DFT (r2SCAN) gives a substitutional Mg dopant complexed with a substitutional Si dopant in carbon (space group Fd3̄m, #227) (q = 0) (remark: such values missed their lab check; one k-point can split like atoms by about 0.3 eV) an initial-state C 1s core-level binding-energy shift relative to the perfect crystal, averaged over 3 atoms 1.7 Å from the defect center of -1.33 eV, a C 1s binding-energy shift from the defect-free crystal in the initial-state approximation (average of 3 atoms 2.6 Å from the defect center, 3rd highest shift of 3 distinct groups at that distance) of -1.55 eV, a ΔE_B(C 1s) relative to the perfect crystal (initial state, mean of 2 atoms 2.6 Å from the defect centre, 2nd highest value among 3 kinds of site there) of -0.20 eV, a C 1s E_B(defective) − E_B(pristine), initial state only, 3-atom average for the highest-valued of 3 kinds of site at 2.6 Å from the defect centre of 0.95 eV and an initial-state C 1s core-level binding-energy shift relative to the perfect crystal, averaged over 3 atoms 3.0 Å from the defect center of 0.90 eV.